Calculated properties

When N trapped at a vacancy of Al in vanadium aluminium carbide (space group P63/mmc) (N coordinated by 2 Al and 2 V, vacancy formation energy included, N referenced to N2 gas and removed Al to elemental Al) is calculated with DFT (r2SCAN) (remark: not checked against measurements), the E_sol (no ZPE) is 2.03 eV and the dissolution energy including zero-point vibrational energy is 2.04 eV.
When gaseous LaCl3(CO) (name: carbonyltrichlorolanthanum) is calculated with binary-encounter-Bethe (BEB) theory on Hartree-Fock orbitals with an ωB97M-V threshold (remark: not checked against measurements), the σ_ion (total, electron impact, 100 eV) is 16.3 Å², the σ_ion (total, electron impact, 200 eV) is 12.8 Å², the σ_ion (total, electron impact, 500 eV) is 7.42 Å² and the σ_ion (total, electron impact, 1000 eV) is 4.48 Å².